DFT results

Compound, Space group, Case, Functional, Remark, Result
cubic ZnAu2Sc, "Fm-3m, no. 225", -, r2SCAN+D3(BJ)-ATM+SOC, -, electronic density of states near the Fermi level (within about 0.2 eV) 0.432 states/eV per atom; mean Fermi velocity ⟨v_F⟩ 7.353 10⁵ m/s
trigonal Hf3S2Se2Te2, "P3m1, no. 156", -0.75% isotropic strain within the (0001) plane, rev-vdW-DF2, -, electronic density of states near the Fermi level (within about 0.2 eV) 0.228 states/eV per atom
orthorhombic Zn3SnMgO5, "Imm2, no. 44", -, DFT-PBEsol, -, electronic density of states near the Fermi level (within about 0.2 eV) 0.039 states/eV per atom
Hf3ZrCN2, I4mm, -, HSEsol, -, electronic density of states near the Fermi level (within about 0.2 eV) 0.377 states/eV per atom
Pb3Ge5, Amm2, +1.5% biaxial strain in the (010) plane, DFT-r2SCAN, -, "electronic density of states near the Fermi level (within about 0.2 eV) 0.196 states/eV per atom; total energy per atom referenced to zero strain 3.460 meV/atom; average in-plane normal stress (+ tensile, − compressive) 1.083 GPa"
orthorhombic PtScMg, "Cmcm, no. 63", -, DFT-r2SCAN, -, electronic density of states near the Fermi level (within about 0.2 eV) 0.592 states/eV per atom; direction-averaged Drude plasma frequency 4.461 eV; ρ × λ (directional average) 13.06 10⁻¹⁶ Ω m²
tetragonal SnMnCa, "P4/nmm, no. 129", same cell size and shape as CaRhSn, DFT-HSE06, -, electronic density of states near the Fermi level (within about 0.2 eV) 0.260 states/eV per atom; spin polarisation in the vicinity of the Fermi level -39.35 %; maximum spin magnetic moment on a single atom 4.469 μB
tetragonal Cd2Ni3W, "P4/mmm, no. 123", -, WC+SOC, -, electronic density of states near the Fermi level (within about 0.2 eV) 0.578 states/eV per atom
Ti3GaC, Cmcm, -1.6% uniaxial strain along [001], DFT-PBEsol, -, electronic density of states near the Fermi level (within about 0.2 eV) 0.683 states/eV per atom; total energy per atom referenced to zero strain 3.404 meV/atom; uniaxial stress σ (positive in tension) -5.021 GPa
cubic V3TiCN3, "Pm-3m, no. 221", -, DFT-HSE06, -, electronic density of states near the Fermi level (within about 0.2 eV) 0.535 states/eV per atom
hexagonal CuCaP, "P63/mmc, no. 194", -, PBEsol+D3(BJ), "doubtful: the average over energy may be far from the value at the Fermi level itself, and can even change the other way", electronic density of states near the Fermi level (within about 0.2 eV) 0.157 states/eV per atom
trigonal SnAuAs, "P3m1, no. 156", -, HSE12s, -, electronic density of states near the Fermi level (within about 0.2 eV) 0.423 states/eV per atom; mean Fermi velocity ⟨v_F⟩ 9.922 10⁵ m/s
NiAs-type CuSn, "P63/mmc, no. 194", -, DFT (LDA), -, electronic density of states near the Fermi level (within about 0.2 eV) 0.319 states/eV per atom; mean Fermi velocity ⟨v_F⟩ 11.81 10⁵ m/s
SbAl3As4, P3m1, -, DFT-r2SCAN, -, electronic density of states near the Fermi level (within about 0.2 eV) 0.177 states/eV per atom
monoclinic AlAg2, "C2/m, no. 12", -, DFT-PBEsol, -, electronic density of states near the Fermi level (within about 0.2 eV) 0.291 states/eV per atom
trigonal Pb2SSe2Te, "P3m1, no. 156", -, PBEsol+SOC, -, electronic density of states near the Fermi level (within about 0.2 eV) 0.211 states/eV per atom
orthorhombic Cu2WV, "Cmmm, no. 65", same cell size and shape as VWIr2, DFT-r2SCAN, -, electronic density of states near the Fermi level (within about 0.2 eV) 1.025 states/eV per atom; mean Fermi velocity ⟨v_F⟩ 2.786 10⁵ m/s; direction-averaged Drude plasma frequency 4.775 eV; ρ × λ (directional average) 8.267 10⁻¹⁶ Ω m²
orthorhombic W3VCN3, "Amm2, no. 38", same cell size and shape as NbW3CN3, DFT-r2SCAN, -, electronic density of states near the Fermi level (within about 0.2 eV) 0.441 states/eV per atom
triclinic LiS8, "P-1, no. 2", at 3 gigapascals, rVV10, -, electronic density of states near the Fermi level (within about 0.2 eV) 0.254 states/eV per atom
tetragonal La2O, "P4/mmm, no. 123", -, TM, -, electronic density of states near the Fermi level (within about 0.2 eV) 0.963 states/eV per atom; mean Fermi velocity ⟨v_F⟩ 4.123 10⁵ m/s
Pt3PdSi2, C222, -, DFT (LDA), -, electronic density of states near the Fermi level (within about 0.2 eV) 0.307 states/eV per atom
tetragonal Al2PtIr2FeTi2, "P-4m2, no. 115", -, DFT-PBEsol, -, electronic density of states near the Fermi level (within about 0.2 eV) 0.319 states/eV per atom; spin polarisation in the vicinity of the Fermi level -8.17 %; Voigt–Reuss–Hill shear modulus 115.6 GPa; polycrystalline Young's modulus (Hill) 297.0 GPa; elastic stiffness constant C11 354.6 GPa; elastic stiffness constant C12 167.8 GPa
cubic CdPt4Ba, "F-43m, no. 216", "(001) in-plane biaxial strain of +2%, no out-of-plane cell relaxation", DFT-HSE06, -, "electronic density of states near the Fermi level (within about 0.2 eV) 0.481 states/eV per atom; total energy per atom referenced to zero strain 13.43 meV/atom; average in-plane normal stress (+ tensile, − compressive) 5.255 GPa"
CrFe4Pt, F-43m, -, DFT-PBEsol, doubtful, electronic density of states near the Fermi level (within about 0.2 eV) 0.736 states/eV per atom; spin polarisation in the vicinity of the Fermi level -7.38 %; Voigt–Reuss–Hill shear modulus 123.0 GPa; polycrystalline Young's modulus (Hill) 306.3 GPa; elastic stiffness constant C11 341.0 GPa; elastic stiffness constant C12 129.9 GPa